{"compound": "rhombohedral KSmS2(10-14)/cubic PbS(100) heterointerface", "method": "r2SCAN+rVV10 with HSE06 band edges", "remark": "4f levels left out", "valence band offset Ev(KSmS2) − Ev(PbS) [eV]": -1.45, "conduction band offset Ec(KSmS2) − Ec(PbS) [eV]": 1.19}
{"compound": "Pnma GaO2H(100) on Pnma AlO2H(100)", "method": "r2SCAN+rVV10 with HSE06 band edges", "valence band offset Ev(GaO2H) − Ev(AlO2H) [eV]": -0.520, "conduction band offset Ec(GaO2H) − Ec(AlO2H) [eV]": -2.85}